Computed values

r²SCAN+rVV10 gives Ag(111) (Fm-3m) deposited on NdAlO<sub>3</sub>(0001) (R-3c), lattice match 4 a d<sub>min</sub> (film–substrate) of 2.40 Å and an interface dipole of 1.04 eV.
r²SCAN+rVV10 gives CrO<sub>2</sub>(100) (P4<sub>2</sub>/mnm) deposited on BaTiO<sub>3</sub>(100) (Amm2) a d<sub>min</sub> (film–substrate) of 1.79 Å and an interface dipole of 1.24 eV.
r²SCAN+rVV10 gives Rh(001) in contact with CaF<sub>2</sub>(111) (fluorite type) (remark: this method failed a lab check: a work of adhesion's change between two substrates) a work of separation of 0.570 J m-2, an adhesion energy W<sub>ad</sub> (capped at twice the metal's surface energy) of 0.574 J m-2 and a Young's contact angle of 144 degrees.
r²SCAN+rVV10 with HSE06 band edges predicts that Pnma PbBr2(001) on R-3c Al2O3(0001) has a valence band offset of the film with respect to the substrate of 0.685 eV and a conduction band offset of the film with respect to the substrate of -4.00 eV.
r²SCAN predicts that MgGaAlTe4 [I-4] has a rigidity modulus of 17 GPa and an elastic modulus (E) of 43 GPa.
r²SCAN+rVV10 with HSE06 band edges predicts that the 2D heterostructure MgAl<sub>2</sub>Se<sub>4</sub>/W<sub>0.25</sub>Mo<sub>0.75</sub>Te<sub>2</sub> has a conduction band offset of the top layer with respect to the bottom layer of 0.380 eV.
r²SCAN+rVV10 gives Fm-3m PtSn2(111) on I4/mcm W2B(001) a work of separation of 2.71 J m-2, a d<sub>min</sub> (film–substrate) of 2.66 Å and a work function of the film minus that of the substrate of -0.815 eV.
r²SCAN gives the europium osmium silicide EuOsSi<sub>2</sub> [P2<sub>1</sub>/m] a magnetic moment per atom of 0.00 μB per atom.
r²SCAN gives chalcopyrite AgAlTe<sub>2</sub> a formation energy per atom of -0.44 eV/atom.
r²SCAN+rVV10 with HSE06 band edges predicts that a SiO<sub>2</sub>(100) (P4<sub>1</sub>2<sub>1</sub>2)/BaMgF<sub>4</sub>(010) (Cmc2<sub>1</sub>) stack has a valence band offset of the film with respect to the substrate of 0.0556 eV and a conduction band offset of the film with respect to the substrate of -1.85 eV.
r²SCAN+rVV10 gives P4/mmm MnPd(110) on Fddd TiSi2(001) a work of separation of 3.14 J m-2, a d<sub>min</sub> (film–substrate) of 2.39 Å and a work function of the film minus that of the substrate of 0.444 eV.
r²SCAN+rVV10 gives Fm-3m Al(110) on Cmcm BaZnOS(011), fit 2 (remark: this method failed a lab check: work of separation) a work of separation of 0.878 J m-2.
r²SCAN+rVV10 gives Xe(110) (Fm-3m) deposited on CdSnAs<sub>2</sub>(110) (I-42d) a work of separation of 0.201 J m-2, a d<sub>min</sub> (film–substrate) of 3.61 Å and an interface dipole of -0.439 eV.
r²SCAN+rVV10 with HSE06 band edges predicts that a K<sub>2</sub>PdCl<sub>4</sub>(100) (P4/mmm)/GaAs(111)B (F-43m) stack has a valence band offset of the film with respect to the substrate of -2.31 eV and a conduction band offset of the film with respect to the substrate of -0.566 eV.
r²SCAN+rVV10 predicts that P63mc InN(0001)A on P63/mmc MoTe2(0001) has a work of separation of 0.866 J m-2 and a d<sub>min</sub> (film–substrate) of 1.99 Å.
r²SCAN+rVV10 with HSE06 band edges predicts that a SiSe<sub>2</sub>(010) (Ibam)/RbDyO<sub>2</sub>(0001) (R-3m) stack (remark: 4f levels left out) has a valence band offset of the film with respect to the substrate of -1.80 eV and a conduction band offset of the film with respect to the substrate of -4.18 eV.